First-principles data

r²SCAN gives a sheet of WO2F2 a vacuum work function of 9.39 eV.